According to r2SCAN+SOC, tetragonal BaAuSn₂Ge (I4mm, tetragonal) (remark: doubtful: it includes the strain energy of another functional's geometry) has a mixing enthalpy with respect to I4mm BaAuSn₃ and I4mm BaAuGe₃ of 7.222 meV/atom.